DFT results

crystal; symmetry; case; functional; result
alpha-Si3N4; -; +1% biaxial (11-20) strain at constant perpendicular cell length; MACE-MPA-0 (machine-learned potential); "energy relative to the unstrained cell 3.525 meV/atom; mean in-plane stress, positive in tension 5.190 GPa"
N8 Pb1 Si5; R-3m; biaxially strained by +1.5% in the (0001) plane; GGA-PBEsol; lowest optical phonon at the zone centre (negative if imaginary) 121.2 cm⁻¹